Simulation summary

DFT-r2SCAN predicts that C4HfNY4 (space group I4/m) has a near-Fermi-level density of states (DOS, window half-width ≈ 0.4 eV) of 0.580 states/eV per atom and a mixing enthalpy with respect to I4/m Y4HfN5 and I4/m Y4HfC5 of 7.808 meV atom⁻¹.

GFN1-xTB (tight binding) gives Sn-site Ge in Mo3S6Se2Sn (space group P3m1) (1 of 4 replaced) a near-Fermi-level density of states (DOS, window half-width ≈ 0.4 eV) of 0.100 states/eV per atom.

BEEF-vdW gives a neutral H interstitial in Mo2V (space group I4/mmm) (supercell size: 27 atoms) a near-Fermi-level density of states (DOS, window half-width ≈ 0.4 eV) of 0.579 states/eV per atom.

DFT-PBEsol predicts that Ca3La2 (space group R-3m) has a near-Fermi-level density of states (DOS, window half-width ≈ 0.4 eV) of 1.388 states/eV per atom.

HISS predicts that P substituting for C (next to 1 Al) in Y5Al3C4 (space group P4/mbm) (1 in 16) has a near-Fermi-level density of states (DOS, window half-width ≈ 0.4 eV) of 0.212 states/eV per atom.

DFT-HSE06 gives Sn-site Ta in IrSn (space group P-3m1) (1 of 18 replaced) a near-Fermi-level density of states (DOS, window half-width ≈ 0.4 eV) of 0.283 states/eV per atom.

BEEF-vdW predicts that a neutral Cu-on-Te antisite (next to 3 Ag, 2 Sn and 1 Te) in AgCuSnTe3 (space group P21/m) (24-atom cell) (remark: doubtful: the cells may differ in a second way, such as a distortion that only some of them made, so their differences needn't come from the stated change) has a near-Fermi-level density of states (DOS, window half-width ≈ 0.4 eV) of 0.445 states/eV per atom.

DFT-r2SCAN predicts that Au-site Pd (site 2 of 4) in AgAu9In2 (space group P4/mmm) (1 of 18 replaced) has a near-Fermi-level density of states (DOS, window half-width ≈ 0.4 eV) of 0.296 states/eV per atom.